Simulation summary

With r²SCAN with a full core hole, we obtain for an O atom (neighbours Ga at 1.89 Å (which has 5 O), In at 2.14 Å (6 O), In at 2.18 Å (6 O), In at 2.48 Å (6 O)) in amorphous In-Ga-Zn oxide (In:Ga:Zn = 2:1:1) (defect-free, quenched sample 8, 1 eV broadening, energy scale calibrated to ZnO's measured peak) (remark: such values missed their lab check; a learned potential made the glass) a rising-edge energy at 0.25 Mb in the O K-edge absorption spectrum of 532.07 eV, an intensity-weighted mean energy of the O K-edge absorption (528–548 eV) of 538.38 eV, an energy of the 1st of 3 peaks in the oxygen K-edge X-ray absorption spectrum of 533.9 eV, a photon energy of O K-edge absorption peak 2 of 3 of 536.5 eV and an energy of the 3rd of 3 peaks in the O K-edge XAS spectrum of 539.1 eV.

Calculations on an O atom (neighbours In at 2.08 Å (which has 5 O), In at 2.12 Å (5 O), In at 2.12 Å (5 O); 2.68 Å from the defect) at an O vacancy (charge +2; the missing O was bonded to 3 In; nearest metals In at 2.4 Å, In at 2.6 Å, In at 2.8 Å, In at 2.8 Å and Ga at 2.9 Å) in amorphous In-Ga oxide (In:Ga = 3:1) (1 eV broadening, energy scale calibrated to ZnO's measured peak) with r²SCAN with half a core hole (remark: such values missed their lab check; a learned potential made the glass) yield a rising-edge energy at 0.25 Mb in the O K-edge absorption spectrum of 530.91 eV, an intensity-weighted mean energy of the O K-edge absorption (528–548 eV) of 538.10 eV, an energy of the 1st of 3 peaks in the oxygen K-edge X-ray absorption spectrum of 533.5 eV, a photon energy of O K-edge absorption peak 2 of 3 of 537.0 eV and an energy of the 3rd of 3 peaks in the O K-edge XAS spectrum of 539.4 eV.

Calculations on an O atom (neighbours Zn at 1.98 Å (which has 4 O), In at 2.07 Å (6 O), In at 2.25 Å (6 O)) in amorphous InZnO_x (In/Zn = 2/1) (defect-free, quenched sample 7, 1 eV broadening, energy scale calibrated to ZnO's measured peak) with LAK with a full core hole on r²SCAN geometries (remark: such values missed their lab check; a learned potential made the glass) yield a rising-edge energy at 0.25 Mb in the O K-edge absorption spectrum of 531.11 eV, an intensity-weighted mean energy of the O K-edge absorption (528–548 eV) of 537.95 eV, an energy of the 1st of 3 peaks in the oxygen K-edge X-ray absorption spectrum of 532.9 eV, a photon energy of O K-edge absorption peak 2 of 3 of 535.5 eV and an energy of the 3rd of 3 peaks in the O K-edge XAS spectrum of 537.1 eV.

With r²SCAN with half a core hole, we obtain for an O atom (neighbours In at 2.14 Å (which has 6 O), In at 2.18 Å (6 O), In at 2.24 Å (5 O), In at 2.40 Å (5 O)) in amorphous InGaZnO_x (In/Ga/Zn molar ratio 4/1/1) (defect-free, quenched sample 7, rearranged to a lower form, 1 eV broadening, energy scale calibrated to ZnO's measured peak) (remark: such values missed their lab check; a learned potential made the glass) a rising-edge energy at 0.25 Mb in the O K-edge absorption spectrum of 531.34 eV, an intensity-weighted mean energy of the O K-edge absorption (528–548 eV) of 538.06 eV, an energy of the 1st of 3 peaks in the oxygen K-edge X-ray absorption spectrum of 533.5 eV, a photon energy of O K-edge absorption peak 2 of 3 of 536.2 eV and an energy of the 3rd of 3 peaks in the O K-edge XAS spectrum of 538.8 eV.

Calculations on an O atom (neighbours Zn at 1.92 Å (which has 4 O), Zn at 2.00 Å (4 O), In at 2.05 Å (6 O)) in amorphous InGaZnO_x (In/Ga/Zn molar ratio 2/1/2) (defect-free, quenched sample 7, 1 eV broadening, energy scale calibrated to ZnO's measured peak) with r²SCAN with half a core hole (remark: such values missed their lab check; a learned potential made the glass) yield a rising-edge energy at 0.25 Mb in the O K-edge absorption spectrum of 530.84 eV, an intensity-weighted mean energy of the O K-edge absorption (528–548 eV) of 538.76 eV, an energy of the 1st of 4 peaks in the oxygen K-edge X-ray absorption spectrum of 532.5 eV, a photon energy of O K-edge absorption peak 2 of 4 of 535.4 eV, an energy of the 3rd of 4 peaks in the O K-edge XAS spectrum of 539.4 eV and an oxygen K-edge absorption peak energy (4th of 4 peaks) of 544.9 eV.

With r²SCAN with a full core hole, we obtain for an O atom (neighbours Ga at 1.84 Å (which has 4 O), Zn at 1.96 Å (4 O), In at 2.16 Å (5 O), Zn at 2.18 Å (5 O)) in low-density non-crystalline InGaZnO4 (mass density 5.53 g/cm³) (defect-free, quenched sample 6, 1 eV broadening, energy scale calibrated to ZnO's measured peak) (remark: such values missed their lab check; a learned potential made the glass) a rising-edge energy at 0.25 Mb in the O K-edge absorption spectrum of 532.48 eV, an intensity-weighted mean energy of the O K-edge absorption (528–548 eV) of 538.63 eV, an energy of the 1st of 2 peaks in the oxygen K-edge X-ray absorption spectrum of 535.5 eV and a photon energy of O K-edge absorption peak 2 of 2 of 543.3 eV.

With LAK with a full core hole on r²SCAN geometries, we obtain for an O atom (neighbours Ga at 1.86 Å (which has 4 O), Zn at 2.10 Å (5 O), In at 2.13 Å (6 O), In at 2.44 Å (5 O)) in amorphous In-Ga-Zn oxide (In:Ga:Zn = 3:2:1) (defect-free, quenched sample 2, 1 eV broadening, energy scale calibrated to ZnO's measured peak) (remark: such values missed their lab check; a learned potential made the glass) a rising-edge energy at 0.25 Mb in the O K-edge absorption spectrum of 532.06 eV, an intensity-weighted mean energy of the O K-edge absorption (528–548 eV) of 538.28 eV, an energy of the 1st of 2 peaks in the oxygen K-edge X-ray absorption spectrum of 533.9 eV and a photon energy of O K-edge absorption peak 2 of 2 of 539.4 eV.

With r²SCAN with a full core hole, we obtain for an O atom (neighbours In at 2.05 Å (which has 6 O), In at 2.10 Å (5 O), In at 2.10 Å (5 O); 2.07 Å from the defect) at an O vacancy (charge +2; the missing O was bonded to 3 In; nearest metals In at 1.8 Å, In at 2.4 Å, In at 2.5 Å, In at 3.2 Å and In at 3.3 Å) in amorphous In-Ga-Zn oxide (In:Ga:Zn = 10:1:1) (1 eV broadening, energy scale calibrated to ZnO's measured peak) (remark: such values missed their lab check; a learned potential made the glass) a rising-edge energy at 0.25 Mb in the O K-edge absorption spectrum of 531.05 eV, an intensity-weighted mean energy of the O K-edge absorption (528–548 eV) of 538.73 eV, an energy of the 1st of 6 peaks in the oxygen K-edge X-ray absorption spectrum of 532.3 eV, a photon energy of O K-edge absorption peak 2 of 6 of 534.2 eV, an energy of the 3rd of 6 peaks in the O K-edge XAS spectrum of 537.2 eV and an oxygen K-edge absorption peak energy (4th of 6 peaks) of 541.0 eV.

Calculations on an O atom (neighbours In at 2.15 Å (which has 5 O), In at 2.16 Å (5 O), In at 2.27 Å (4 O), In at 2.33 Å (6 O); 2.94 Å from the defect) at an O vacancy (charge 0; the missing O was bonded to 3 In; nearest metals In at 1.9 Å, In at 2.0 Å, In at 2.3 Å, In at 2.5 Å and In at 3.4 Å) in amorphous form of In2O3 (1 eV broadening, energy scale calibrated to ZnO's measured peak) with LAK with a full core hole on r²SCAN geometries (remark: such values missed their lab check; a learned potential made the glass; it may ionize in a larger cell; includes a lasting rearrangement of the glass) yield a rising-edge energy at 0.25 Mb in the O K-edge absorption spectrum of 531.26 eV, an intensity-weighted mean energy of the O K-edge absorption (528–548 eV) of 537.97 eV, an energy of the 1st of 3 peaks in the oxygen K-edge X-ray absorption spectrum of 533.1 eV, a photon energy of O K-edge absorption peak 2 of 3 of 535.7 eV and an energy of the 3rd of 3 peaks in the O K-edge XAS spectrum of 538.5 eV.

With r²SCAN with half a core hole, we obtain for the mean spectrum of 8 random O atoms in amorphous InZnO_x (In/Zn = 1/2) (defect-free, quenched sample 5, 1 eV broadening, energy scale calibrated to ZnO's measured peak) (remark: such values missed their lab check; a learned potential made the glass) a rising-edge energy at 0.25 Mb in the O K-edge absorption spectrum of 531.35 eV, an intensity-weighted mean energy of the O K-edge absorption (528–548 eV) of 538.55 eV, an energy of the 1st of 2 peaks in the oxygen K-edge X-ray absorption spectrum of 534.4 eV and a photon energy of O K-edge absorption peak 2 of 2 of 537.7 eV.

Calculations on a random O atom in amorphous InGaZnO_x (In/Ga/Zn molar ratio 4/2/3) (defect-free) with LAK with a full core hole on r²SCAN geometries (remark: such values missed their lab check; a learned potential made the glass) yield a mean O K-edge absorption onset over 48 sites (cross-section threshold 0.25 Mb, 1 eV broadening, calibrated to the measured ZnO peak) of 531.85 eV, a lowest O K-edge XAS onset energy among 48 sites (at a cross section of 0.25 Mb, broadened by 1 eV, aligned to the experimental ZnO peak) of 531.07 eV, an O K-edge XANES onset energy (maximum across 48 sites, 0.25 Mb cross-section criterion, 1 eV broadening, energy scale aligned with the measured ZnO peak) of 532.85 eV, a standard deviation (1σ) of the O K-edge absorption onset over 48 sites of 0.49 eV and an O K-edge absorption onset averaged over the 4 sites bonded to 2 In and 1 Ga (0.25 Mb threshold, 1 eV broadening, calibrated to the measured ZnO peak) of 531.76 eV.

Calculations on an O atom (neighbours Ga at 2.00 Å (which has 6 O), In at 2.09 Å (6 O), In at 2.14 Å (6 O), In at 2.24 Å (6 O)) in amorphous InGaO_x (In/Ga = 2/1) (defect-free, quenched sample 3, 1 eV broadening, energy scale calibrated to ZnO's measured peak) with LAK with a full core hole on r²SCAN geometries (remark: such values missed their lab check; a learned potential made the glass) yield a rising-edge energy at 0.25 Mb in the O K-edge absorption spectrum of 532.04 eV, an intensity-weighted mean energy of the O K-edge absorption (528–548 eV) of 538.77 eV, an energy of the 1st of 2 peaks in the oxygen K-edge X-ray absorption spectrum of 533.7 eV and a photon energy of O K-edge absorption peak 2 of 2 of 540.9 eV.

With LAK with a full core hole on r²SCAN geometries, we obtain for an O atom (neighbours Zn at 1.88 Å (which has 3 O), Ga at 1.94 Å (4 O), Zn at 2.04 Å (4 O), Zn at 2.22 Å (4 O); 2.75 Å from the defect) at an O vacancy (charge +2; the missing O was bonded to 4 Zn; nearest metals Zn at 2.1 Å, Zn at 2.6 Å, Zn at 2.8 Å, Zn at 2.9 Å and Ga at 3.5 Å) in amorphous InGaZnO_x (In/Ga/Zn molar ratio 1/3/6) (1 eV broadening, energy scale calibrated to ZnO's measured peak) (remark: such values missed their lab check; a learned potential made the glass) a rising-edge energy at 0.25 Mb in the O K-edge absorption spectrum of 532.03 eV, an intensity-weighted mean energy of the O K-edge absorption (528–548 eV) of 538.38 eV, an energy of the 1st of 3 peaks in the oxygen K-edge X-ray absorption spectrum of 534.4 eV, a photon energy of O K-edge absorption peak 2 of 3 of 537.8 eV and an energy of the 3rd of 3 peaks in the O K-edge XAS spectrum of 544.0 eV.

Calculations on an O atom (neighbours Ga at 1.91 Å (which has 4 O), Ga at 1.94 Å (5 O), Ga at 2.02 Å (4 O), Zn at 2.35 Å (4 O)) in amorphous GaZnO_x (Ga/Zn = 1/2) (defect-free, quenched sample 7, rearranged to a lower form, 1 eV broadening, energy scale calibrated to ZnO's measured peak) with LAK with a full core hole on r²SCAN geometries (remark: such values missed their lab check; a learned potential made the glass) yield a rising-edge energy at 0.25 Mb in the O K-edge absorption spectrum of 532.69 eV, an intensity-weighted mean energy of the O K-edge absorption (528–548 eV) of 538.60 eV, an energy of the 1st of 2 peaks in the oxygen K-edge X-ray absorption spectrum of 534.8 eV and a photon energy of O K-edge absorption peak 2 of 2 of 537.6 eV.

With r²SCAN with half a core hole, we obtain for an O atom (of a hydroxyl; neighbours Zn at 2.01 Å (which has 4 O), In at 2.21 Å (5 O), Zn at 2.23 Å (4 O); H at 0.971 Å; 0.97 Å from the defect) at interstitial H (charge +1; as a hydroxyl; nearest metals Zn at 2.4 Å, In at 2.5 Å, Zn at 2.6 Å, Ga at 2.8 Å and Zn at 3.5 Å) in amorphous InGaZnO_x (In/Ga/Zn molar ratio 1/3/2) (1 eV broadening, energy scale calibrated to ZnO's measured peak) (remark: such values missed their lab check; a learned potential made the glass) a rising-edge energy at 0.25 Mb in the O K-edge absorption spectrum of 533.40 eV, an intensity-weighted mean energy of the O K-edge absorption (528–548 eV) of 540.06 eV, an energy of the 1st of 3 peaks in the oxygen K-edge X-ray absorption spectrum of 536.7 eV, a photon energy of O K-edge absorption peak 2 of 3 of 539.6 eV and an energy of the 3rd of 3 peaks in the O K-edge XAS spectrum of 542.2 eV.

Calculations on an O atom (of a hydroxyl; neighbours In at 2.12 Å (which has 5 O), In at 2.14 Å (5 O), In at 2.63 Å (6 O); H at 0.991 Å; 0.99 Å from the defect) at interstitial H (charge +1; as a hydroxyl; nearest metals Ga at 2.6 Å, In at 2.7 Å, In at 2.8 Å, In at 2.9 Å and Zn at 3.3 Å) in amorphous InGaZnO_x (In/Ga/Zn molar ratio 5/1/6) (1 eV broadening, energy scale calibrated to ZnO's measured peak) with r²SCAN with a full core hole (remark: such values missed their lab check; a learned potential made the glass) yield a rising-edge energy at 0.25 Mb in the O K-edge absorption spectrum of 533.28 eV, an intensity-weighted mean energy of the O K-edge absorption (528–548 eV) of 539.27 eV, an energy of the 1st of 3 peaks in the oxygen K-edge X-ray absorption spectrum of 534.3 eV, a photon energy of O K-edge absorption peak 2 of 3 of 538.3 eV and an energy of the 3rd of 3 peaks in the O K-edge XAS spectrum of 545.2 eV.

With LAK with a full core hole on r²SCAN geometries, we obtain for an O atom (neighbours In at 2.09 Å (which has 5 O), In at 2.14 Å (6 O), In at 2.18 Å (6 O), In at 2.31 Å (6 O)) in amorphous InGaZnO_x (In/Ga/Zn molar ratio 3/1/1) (defect-free, quenched sample 7, 1 eV broadening, energy scale calibrated to ZnO's measured peak) (remark: such values missed their lab check; a learned potential made the glass) a rising-edge energy at 0.25 Mb in the O K-edge absorption spectrum of 531.84 eV, an intensity-weighted mean energy of the O K-edge absorption (528–548 eV) of 538.14 eV, an energy of the 1st of 2 peaks in the oxygen K-edge X-ray absorption spectrum of 534.1 eV and a photon energy of O K-edge absorption peak 2 of 2 of 538.8 eV.

Calculations on the O atom (of those within 4 Å) whose 1s level changes most at an O vacancy (charge 0) in amorphous GaZnO_x (Ga/Zn = 1/5) with r²SCAN with a full core hole (remark: such values missed their lab check; a learned potential made the glass; some sites include a lasting rearrangement of the glass) yield a 3-site average of the K-shell photoabsorption threshold E_th of O in 3-fold Zn coordination (0.25 Mb crossing, 1 eV smearing, calibrated to the experimental ZnO peak position) of 531.47 eV, a 9-site average of the K-shell photoabsorption threshold E_th of O in 4-fold Zn coordination (0.25 Mb crossing, 1 eV smearing, calibrated to the experimental ZnO peak position) of 531.81 eV, an O K-edge XAS centroid (528–548 eV, 1 eV broadening, calibrated to the measured ZnO peak, averaged over 28 sites) of 538.71 eV, an O K-edge XANES centroid energy (min. of 28 sites, range 528–548 eV, broadening 1 eV, calibrated to the expt. ZnO peak) of 538.42 eV, a centroid energy E_c of the O K-edge X-ray absorption spectrum (integration window 528–548 eV, 1 eV broadening, measured ZnO peak as energy calibrant, largest value for 28 sites) of 538.99 eV and an O K-edge centroid scatter (1σ, 28 sites) of 0.14 eV.

With r²SCAN with a full core hole, we obtain for an O atom (neighbours Ga at 1.82 Å (which has 4 O), Ga at 1.89 Å (5 O), Ga at 2.04 Å (5 O)) in amorphous InGaO_x (In/Ga = 1/5) (defect-free, quenched sample 3, rearranged to a lower form, 1 eV broadening, energy scale calibrated to ZnO's measured peak) (remark: such values missed their lab check; a learned potential made the glass) a rising-edge energy at 0.25 Mb in the O K-edge absorption spectrum of 532.75 eV, an intensity-weighted mean energy of the O K-edge absorption (528–548 eV) of 538.81 eV, an energy of the 1st of 3 peaks in the oxygen K-edge X-ray absorption spectrum of 534.8 eV, a photon energy of O K-edge absorption peak 2 of 3 of 538.5 eV and an energy of the 3rd of 3 peaks in the O K-edge XAS spectrum of 541.4 eV.

With r²SCAN with half a core hole, we obtain for an O atom (neighbours Ga at 1.82 Å (which has 4 O), Ga at 1.85 Å (4 O), Zn at 2.05 Å (5 O)) in amorphous Ga-Zn oxide (Ga:Zn = 5:1) (defect-free, quenched sample 2, 1 eV broadening, energy scale calibrated to ZnO's measured peak) (remark: such values missed their lab check; a learned potential made the glass) a rising-edge energy at 0.25 Mb in the O K-edge absorption spectrum of 532.83 eV, an intensity-weighted mean energy of the O K-edge absorption (528–548 eV) of 539.01 eV, an energy of the 1st of 2 peaks in the oxygen K-edge X-ray absorption spectrum of 536.9 eV and a photon energy of O K-edge absorption peak 2 of 2 of 543.5 eV.

Calculations on an O atom (of a hydroxyl; neighbours Ga at 1.89 Å (which has 5 O), In at 2.22 Å (6 O); H at 0.995 Å; 0.99 Å from the defect) at interstitial H (charge +1; as a hydroxyl; nearest metals Ga at 2.4 Å, Ga at 2.5 Å, In at 2.6 Å, In at 2.9 Å and In at 3.1 Å) in amorphous InGaO_x (In/Ga = 1/2) (1 eV broadening, energy scale calibrated to ZnO's measured peak) with r²SCAN with a full core hole (remark: such values missed their lab check; a learned potential made the glass) yield a rising-edge energy at 0.25 Mb in the O K-edge absorption spectrum of 533.34 eV, an intensity-weighted mean energy of the O K-edge absorption (528–548 eV) of 539.73 eV, an energy of the 1st of 2 peaks in the oxygen K-edge X-ray absorption spectrum of 536.8 eV and a photon energy of O K-edge absorption peak 2 of 2 of 539.7 eV.

Calculations on the O atom (of those within 4 Å) whose 1s level changes most at an O vacancy (charge +2) in amorphous InGaZnO_x (In/Ga/Zn molar ratio 2/1/3) with LAK with a full core hole on r²SCAN geometries (remark: such values missed their lab check; a learned potential made the glass; some sites include a lasting rearrangement of the glass) yield an O K-edge absorption onset averaged over the 7 sites bonded to 1 In and 3 Zn (0.25 Mb threshold, 1 eV broadening, calibrated to the measured ZnO peak) of 531.47 eV, an O K-edge XAS centroid (528–548 eV, 1 eV broadening, calibrated to the measured ZnO peak, averaged over 30 sites) of 538.41 eV, an O K-edge XANES centroid energy (min. of 30 sites, range 528–548 eV, broadening 1 eV, calibrated to the expt. ZnO peak) of 537.83 eV, a centroid energy E_c of the O K-edge X-ray absorption spectrum (integration window 528–548 eV, 1 eV broadening, measured ZnO peak as energy calibrant, largest value for 30 sites) of 538.92 eV, an O K-edge centroid scatter (1σ, 30 sites) of 0.25 eV and a center of gravity of the O K-edge absorption between 528 and 548 eV, averaged over the 3 sites with 3 In and 1 Zn nearest neighbors (1 eV broadening, calibrated against the experimental ZnO peak) of 538.21 eV.

Calculations on an O atom (neighbours Ga at 1.86 Å (which has 4 O), Ga at 1.93 Å (4 O), Ga at 2.14 Å (5 O), Zn at 2.24 Å (6 O)) in amorphous InGaZnO_x (In/Ga/Zn molar ratio 1/2/1) (defect-free, quenched sample 7, 1 eV broadening, energy scale calibrated to ZnO's measured peak) with r²SCAN with half a core hole (remark: such values missed their lab check; a learned potential made the glass) yield a rising-edge energy at 0.25 Mb in the O K-edge absorption spectrum of 532.79 eV, an intensity-weighted mean energy of the O K-edge absorption (528–548 eV) of 538.91 eV, an energy of the 1st of 3 peaks in the oxygen K-edge X-ray absorption spectrum of 534.9 eV, a photon energy of O K-edge absorption peak 2 of 3 of 537.9 eV and an energy of the 3rd of 3 peaks in the O K-edge XAS spectrum of 539.8 eV.

Calculations on an O atom (neighbours In at 2.08 Å (which has 6 O), In at 2.11 Å (6 O), In at 2.16 Å (5 O)) in amorphous InZnO_x (In/Zn = 1/1) (defect-free, quenched sample 7, 1 eV broadening, energy scale calibrated to ZnO's measured peak) with r²SCAN with a full core hole (remark: such values missed their lab check; a learned potential made the glass) yield a rising-edge energy at 0.25 Mb in the O K-edge absorption spectrum of 531.05 eV, an intensity-weighted mean energy of the O K-edge absorption (528–548 eV) of 538.11 eV, an energy of the 1st of 5 peaks in the oxygen K-edge X-ray absorption spectrum of 532.3 eV, a photon energy of O K-edge absorption peak 2 of 5 of 534.2 eV, an energy of the 3rd of 5 peaks in the O K-edge XAS spectrum of 536.6 eV and an oxygen K-edge absorption peak energy (4th of 5 peaks) of 539.5 eV.

With LAK with a full core hole on r²SCAN geometries, we obtain for an O atom (neighbours In at 2.06 Å (which has 5 O), In at 2.16 Å (5 O), In at 2.32 Å (6 O); 2.36 Å from the defect) at an O vacancy (charge +2; the missing O was bonded to 4 In; nearest metals In at 2.1 Å, In at 2.2 Å, In at 2.4 Å, In at 2.8 Å and In at 3.6 Å) in amorphous In-Zn oxide (In:Zn = 5:1) (1 eV broadening, energy scale calibrated to ZnO's measured peak) (remark: such values missed their lab check; a learned potential made the glass) a rising-edge energy at 0.25 Mb in the O K-edge absorption spectrum of 529.92 eV, an intensity-weighted mean energy of the O K-edge absorption (528–548 eV) of 538.07 eV, an energy of the 1st of 4 peaks in the oxygen K-edge X-ray absorption spectrum of 533.3 eV, a photon energy of O K-edge absorption peak 2 of 4 of 536.8 eV, an energy of the 3rd of 4 peaks in the O K-edge XAS spectrum of 541.9 eV and an oxygen K-edge absorption peak energy (4th of 4 peaks) of 546.3 eV.

With LAK with a full core hole on r²SCAN geometries, we obtain for an O atom (neighbours Zn at 1.97 Å (which has 4 O), Zn at 2.03 Å (4 O), In at 2.08 Å (5 O), In at 2.15 Å (5 O)) in amorphous InGaZnO_x (In/Ga/Zn molar ratio 1/1/2) (defect-free, quenched sample 8, 1 eV broadening, energy scale calibrated to ZnO's measured peak) (remark: such values missed their lab check; a learned potential made the glass) a rising-edge energy at 0.25 Mb in the O K-edge absorption spectrum of 531.61 eV, an intensity-weighted mean energy of the O K-edge absorption (528–548 eV) of 538.54 eV, an energy of the 1st of 3 peaks in the oxygen K-edge X-ray absorption spectrum of 534.4 eV, a photon energy of O K-edge absorption peak 2 of 3 of 538.5 eV and an energy of the 3rd of 3 peaks in the O K-edge XAS spectrum of 543.0 eV.

With r²SCAN with half a core hole, we obtain for an O atom (neighbours Ga at 1.84 Å (which has 4 O), Ga at 1.87 Å (5 O), Ga at 2.01 Å (5 O)) in amorphous InGaO_x (In/Ga = 1/1) (defect-free, quenched sample 5, 1 eV broadening, energy scale calibrated to ZnO's measured peak) (remark: such values missed their lab check; a learned potential made the glass) a rising-edge energy at 0.25 Mb in the O K-edge absorption spectrum of 532.95 eV, an intensity-weighted mean energy of the O K-edge absorption (528–548 eV) of 539.41 eV, an energy of the 1st of 3 peaks in the oxygen K-edge X-ray absorption spectrum of 534.9 eV, a photon energy of O K-edge absorption peak 2 of 3 of 538.3 eV and an energy of the 3rd of 3 peaks in the O K-edge XAS spectrum of 541.6 eV.

With LAK with a full core hole on r²SCAN geometries, we obtain for an O atom (neighbours Ga at 1.82 Å (which has 4 O), Ga at 1.87 Å (5 O), Ga at 2.03 Å (5 O); 2.81 Å from the defect) at an O vacancy (charge 0; the missing O was bonded to 1 In and 2 Ga; nearest metals Ga at 1.8 Å, In at 1.8 Å, Ga at 2.6 Å, Ga at 3.3 Å and Ga at 3.3 Å) in amorphous InGaZnO_x (In/Ga/Zn molar ratio 1/4/1) (1 eV broadening, energy scale calibrated to ZnO's measured peak) (remark: such values missed their lab check; a learned potential made the glass) a rising-edge energy at 0.25 Mb in the O K-edge absorption spectrum of 532.50 eV, an intensity-weighted mean energy of the O K-edge absorption (528–548 eV) of 538.83 eV, an energy of the 1st of 4 peaks in the oxygen K-edge X-ray absorption spectrum of 535.4 eV, a photon energy of O K-edge absorption peak 2 of 4 of 538.2 eV, an energy of the 3rd of 4 peaks in the O K-edge XAS spectrum of 540.7 eV and an oxygen K-edge absorption peak energy (4th of 4 peaks) of 545.9 eV.

With r²SCAN with a full core hole, we obtain for an O atom (neighbours Ga at 1.82 Å (which has 4 O), Ga at 1.87 Å (5 O), Ga at 1.92 Å (4 O)) in amorphous GaZnO_x (Ga/Zn = 2/1) (defect-free, quenched sample 3, 1 eV broadening, energy scale calibrated to ZnO's measured peak) (remark: such values missed their lab check; a learned potential made the glass) a rising-edge energy at 0.25 Mb in the O K-edge absorption spectrum of 533.03 eV, an intensity-weighted mean energy of the O K-edge absorption (528–548 eV) of 539.08 eV, an energy of the 1st of 2 peaks in the oxygen K-edge X-ray absorption spectrum of 534.7 eV and a photon energy of O K-edge absorption peak 2 of 2 of 538.1 eV.

With r²SCAN with a full core hole, we obtain for an O atom (neighbours Ga at 1.81 Å (which has 5 O), Ga at 1.84 Å (4 O), Zn at 2.06 Å (4 O)) in amorphous Ga-Zn oxide (Ga:Zn = 1:1) (defect-free, quenched sample 3, 1 eV broadening, energy scale calibrated to ZnO's measured peak) (remark: such values missed their lab check; a learned potential made the glass) a rising-edge energy at 0.25 Mb in the O K-edge absorption spectrum of 532.42 eV, an intensity-weighted mean energy of the O K-edge absorption (528–548 eV) of 538.82 eV, an energy of the 1st of 3 peaks in the oxygen K-edge X-ray absorption spectrum of 534.7 eV, a photon energy of O K-edge absorption peak 2 of 3 of 537.8 eV and an energy of the 3rd of 3 peaks in the O K-edge XAS spectrum of 546.6 eV.